First-principles data

fluorinated monoclinic HfO2(001), with 7.6 bridging F per nm², intact adsorbed MeOH, coverage 0.95 per nm² by r²SCAN on r²SCAN+rVV10 geometries (remark: one of several forms of this termination; the surface is metastable, as it has a lower form) -> adsorbate-induced vacuum level shift relative to the adsorbate-free surface -0.64 eV
α-cristobalite SiO2(101) surface with 4.9 single silanol groups per nm², intact adsorbed SiMe2(NMe2)2, coverage 0.61 per nm² by r²SCAN on r²SCAN+rVV10 geometries -> adsorbate-induced vacuum level shift relative to the adsorbate-free surface -0.60 eV
bare β-Si3N4(0001), reacted HCl (split into Cl (on Si) and H (on N)), coverage 0.67 per nm² by r²SCAN on r²SCAN+rVV10 geometries (remark: the surface is metastable, as it has a lower form; other products may be lower) -> adsorbate-induced vacuum level shift relative to the adsorbate-free surface -0.04 eV
bare Si(100), with buckled dimers (p(2×2)), reacted CF3COOH (split into C2F3O2 (on Si) and H (on Si)), coverage 0.85 per nm² by r²SCAN on r²SCAN+rVV10 geometries (remark: other products may be lower) -> adsorbate-induced vacuum level shift relative to the adsorbate-free surface 0.40 eV
OH-terminated amorphous Al2O3 (7.2 OH nm⁻²), intact adsorbed CF2, coverage 0.90 per nm² by r²SCAN on r²SCAN+rVV10 geometries (remark: one small patch, and a learned potential made the glass; the surface is metastable, as it has a lower form; at best metastable, as a reacted form is lower; a bond of the surface opens) -> adsorbate-induced vacuum level shift relative to the adsorbate-free surface 0.27 eV
OH-terminated amorphous InGaZnO4 (6.9 OH nm⁻²), adsorbed product of the step O-Zr(NEtMe)3* + H2O → O-Zr(NEtMe)2(OH)* + HNEtMe (earlier: Zr(NEtMe)4 binds at O-H and loses NEtMe as HNEtMe), coverage 0.86 per nm² by r²SCAN on r²SCAN+rVV10 geometries (remark: one small patch, and a learned potential made the glass; the surface is metastable, as it has a lower form; the product may have lower forms) -> adsorbate-induced vacuum level shift relative to the adsorbate-free surface -0.38 eV
AlN(10-10), with one OH on each top Al and one H on each top N, reacted HCl (split into Cl (with no bond to the surface) and H (on O)), coverage 1.08 per nm² by r²SCAN on r²SCAN+rVV10 geometries (remark: the surface is metastable, as it has a lower form; other products may be lower) -> adsorbate-induced vacuum level shift relative to the adsorbate-free surface 0.70 eV